First-principles data

formula & symmetry & case & functional & E_form (EF at midgap) [eV] \\
\hline
alpha-Ga2O3 & R-3c & Al on Ga's site, in the growth that favours it most & r²SCAN with HSE06 band edges & 0.11 \\